Computed values

Crystal	Space group	Case	Theory	Result	expt.
ScTa2C3	P-3m1	-	PBEsol	room-temperature resistivity 20 μΩ-cm	-
ordered In0.5Ga0.5Br	Pmma, no. 51	-	a fit to the RPA's screening (on r²SCAN's bands)	inverse screening length μ 1.14 Å⁻¹	-
LiTaRu2	Fm-3m, no. 225	-	r²SCAN	calculated Eg 0.0 eV	-
In3PS2	P3m1, no. 156	-	r²SCAN+rVV10	volume per atom 26 Å³/atom	-
SrIn2	P63/mmc	-	PBEsol	minimum eigenvalue of the electron-phonon resistivity tensor ρe-ph at room temperature 25.35 μΩ-cm; maximum-to-minimum directional resistivity ratio 2.54; Ziman resistivity ρe-ph at T = 77 K 6.47 μΩ-cm; temperature coefficient of the phonon-limited resistivity at room temperature 0.35 % per K; electron momentum relaxation time at room temperature (Drude model) 32.6 fs; plasma frequency (PBEsol) 2.17 eV	-
Pb2TiO4	Imm2, no. 44	-	vdW-DF-cx	volume per atom 15 Å³/atom	-
Tl3OBr	Pm-3m, no. 221	-	r²SCAN+rVV10	volume per atom 28 Å³/atom	-
Sr2Mg3Al	P6_3/mmc, no. 194	-	r²SCAN	flat-surface absorptance averaged over the solar spectrum 32 %; plasmonic figure of merit −ε′/ε″ at 300 nm 1.06; optical reflectance for 300 nm light 57 %; T_vis (daylight, 10 nm thick film) 30 %	-
Ba3SbI3	Pmmm, no. 47	-	r²SCAN+rVV10	formation energy from the elements -1.8 eV per atom	-
Ga2GeS4	P2	-	HSE06	calculated Eg 1.7 eV	-
CaLa3SnSe3	Pm-3m, no. 221	element: La	r²SCAN+rVV10	La EFG Vzz -11.37 10²¹ V/m²; asymmetry parameter of the electric field gradient at the lanthanum site 0.00; magnitude of eQV_zz/h for ¹³⁹La 56.63 MHz; frequency of the ¹³⁹La ±5/2 ↔ ±7/2 NQR transition 12.14 MHz	-
CaBiI	P21/m	-	optB88-vdW	mass density 6.34 g/cm³; density of states at the Fermi level 0.16 per eV per atom	-
YScRh2B4	Pmn2_1, no. 31	-	PBE	mass density 6.60 g/cm³; formation energy with respect to competing phases 22 meV atom⁻¹; energy of cohesion 6.34 eV per atom; density of states at the Fermi level 0.13 per eV per atom	-
MnPt2	Immm, no. 71	-	PBE	formation energy from the elements -0.3 eV per atom	-
Cu10ZnNiTe8	P-4, no. 81	-	r²SCAN	formation energy from the elements -0.1 eV per atom	-
Na2PtSe2	Cmc2_1, no. 36	-	r²SCAN+rVV10	formation energy from the elements -0.9 eV per atom	-
Bi2Mg4Te3I2	P-3m1	-	optB86b-vdW	mass density 5.60 g/cm³; formation energy with respect to competing phases 36 meV atom⁻¹; density of states at the Fermi level 0.05 per eV per atom	-
MgHgCd	I4mm	-	r²SCAN	calculated Eg 0.0 eV	-
cristobalite-like germanium diselenide	I-42d, no. 122	-	HSE06	calculated Eg 2.4 eV	GeSe2 (amorphous): optical gap = 2.25 eV
Ge2TeI2	P-3m1, no. 164	-	r²SCAN, of the electrons alone, at long wavelengths	optical birefringence 1.272; optical index n 3.688	-
BaMo2P2	Immm, no. 71	-	r²SCAN	calculated Eg 0.0 eV	-
ordered SnTe0.5Se1.5	P-3m1, no. 164	-	r²SCAN+rVV10 with independent particles and r²SCAN+rVV10's gap	high-frequency dielectric constant ε∞ in the independent-particle approximation 12.24; polarization anisotropy of the absorption onset 0.11 eV	-
ZrBrCl2	Amm2, no. 38	-	rev-vdW-DF2	formation energy from the elements -1.8 eV per atom	-
As2TeS2	P2_1/c, no. 14	-	r²SCAN+rVV10	formation energy from the elements -0.1 eV per atom	-
RbSnIBr2	P4/mbm, no. 127	-	r²SCAN+rVV10	hole effective mass in the heaviest direction 0.19 m_0; separation ΔE between the top valence band and the next lower band at the hole band edge 1.54 eV; closest approach in energy of the next band to the lowest conduction band in the vicinity of the CBM 0.50 eV; closest approach in energy of the top valence band to the next lower band around the VBM 1.42 eV; abs(Ec↑ − Ec↓) 0.00 eV; abs(Ev↑ − Ev↓) 0.00 eV	-
KNa2BO3	Pmmn	-	r²SCAN	calculated Eg 3.6 eV	-
Pb2O(SeO4)	C2/m, no. 12	-	HSE06, of the electrons alone, at long wavelengths	optical birefringence 0.087; optical index n 1.942	-
RuSi2	Cmce	-	HSE06	calculated Eg 1.1 eV	-
KIO3	P1	-	r²SCAN	optical permittivity ε_opt 3.21; lowest optical phonon frequency at Γ 43 cm^-1; maximum phonon frequency ω_max at Γ (with NAC) 812 cm^-1; average frequency of the IR-active modes 96 cm^-1	-
octalithium stannate (Li8SnO6)	Cm, no. 8	-	HSE06	net magnetic moment μ 0.0 μB/atom	-
In3Cr5O12	R3, no. 146	-	r²SCAN+U	mass density 5.93 g/cm³	-
Cs5Ag3Cl4	P-3m1	-	vdW-DF3-opt2	net magnetic moment μ 0.0 μB/atom	-